Calculated properties

Q: What does HSE06 give for a Pb_In center in c-indium oxide (C2 site of the In sublattice, net charge +1)?
A: The on-site force constant of Pb along the softest direction is 18.3 eV/Å², the intermediate principal value of the onsite force-constant tensor Φ_ii of the lead atom is 22.7 eV/Å² and the on-site force constant of Pb along the stiffest direction is 26.3 eV/Å².